Q: What does r2SCAN+rVV10 give for monoclinic Ag₅Sn₂Se₇ in C2?
A: The states at the Fermi level per eV per atom of its element (Ag 4d) is 0.31, the states at the Fermi level per eV per atom of its element (Sn 5s) is 0.008, the states at the Fermi level per eV per atom of its element (Sn 5p) is 0.036 and the states at the Fermi level per eV per atom of its element (Se 4p) is 0.60.